Calculated properties

We ran GGA-PBEsol on Zr₂Co₂Pd (space group Immm) and found that its formation energy is -0.4 eV/atom.
When LiCoIrSi (space group P3m1) (3 + 3 superlattice) is calculated with SevenNet-0 (machine-learned potential), the formation energy is -0.5 eV/atom.
We ran r²SCAN on AgPtB (space group P3̄m1) (4:4 superlattice) and found that its volume is 13 Å³/atom.
When Zr₂PtCo₃Si₂Ge₂ (space group Pmm2) (1:1 superlattice) is calculated with r²SCAN, the volume is 14 Å³/atom.
When LiLa₂AuO₂Te₂ (space group P4̄m2) is calculated with vdW-DF2 (remark: doubtful), the mean electron effective mass is 0.23 m_e.
We ran r²SCAN on Ba₂CrWNi₂As₄ (space group C222) (2:2 superlattice) and found that its theoretical band gap is 0.0 eV.
Experiment gives Mn (phase not stated) a band gap of 0 eV (a metal, no gap). We ran HSE on manganese (space group Im3̄m) and found that its theoretical band gap is 0.0 eV.
When HfTiIr₂ (space group Pmma) (2:2 superlattice) is calculated with r²SCAN, the density is 15.77 g/cm³, the mean distance to the nearest neighbour is 2.716 Å, the lattice constant a is 4.246 Å, the lattice constant b is 3.576 Å, the lattice constant c is 8.473 Å and the mean distance from Hf to its 12 nearest neighbours is 2.881 Å.
We ran r²SCAN on MoCoRhAl₃ (space group Pmma) (2:2 superlattice) and found that its mean distance from Co to its 8 nearest neighbours is 2.476 Å.
When AgAuP₂O₄ (space group Pm) (2:2 superlattice) is calculated with HSE06+D3, the volume is 16 Å³/atom.
We ran PET-OMAD-S (machine-learned potential) on Ca₂Al₄SnGe (space group Cmmm) and found that its shear modulus (Hill average) is 35.09 GPa, its Young's modulus (Hill average) is 86.87 GPa, its highest zone-centre vibration of the computed cell is 280.1 cm⁻¹, its Poisson's ratio (Hill average) is 0.238, its longitudinal speed of sound in a polycrystal is 5.114 km/s and its transverse speed of sound in a polycrystal is 3.000 km/s.
When Zn₂SeS (space group P4̄m2) (4:4 superlattice) is calculated with HSE, the theoretical band gap is 2.6 eV.
We ran vdW-DF2 on CrMoP₂ (space group P3̄m1) (3:3 superlattice) and found that its density of states within about 0.4 eV of the Fermi level is 0.565 states/eV per atom.
When RuBC (space group Pmm2) (1 + 1 superlattice) is calculated with PBEsol+DMFT, the largest lasting moment of a d shell in the paramagnet is 0.254 μB, the largest instantaneous moment of a d shell is 1.604 μB and the mass enhancement of the quasiparticles is 1.226.
When YbPdPtPb (space group P4/mmm) (1 + 1 superlattice) is calculated with HSE (remark: doubtful: it includes the strain energy of another functional's geometry), the formation energy is -0.5 eV/atom.
When KTiO₃ (space group C2/m) is calculated with HSE, the theoretical band gap is 3.4 eV.